According to r²SCAN, a complex of vanadium at the silicon position and hydrogen at an interstitial site in 4H-SiC (at the k site of Si, total magnetic moment 0 μ_B for q = +2 and 1 μ_B for q = +1) (remark: such values missed their lab check) has a lattice relaxation energy in charge state +2, starting from the relaxed structure of charge state +1 of 0.47 eV, a Huang–Rhys factor in charge state +2, starting from the geometry of charge state +1 of 9.2, a 1D effective phonon energy ħΩ, charge +2, +2/+1 CCD of 45 meV, a lattice relaxation energy in charge state +1, starting from the relaxed structure of charge state +2 of 0.41 eV, a Huang–Rhys factor in charge state +1, starting from the geometry of charge state +2 of 9.2 and a 1D effective phonon energy ħΩ, charge +1, +2/+1 CCD of 38 meV.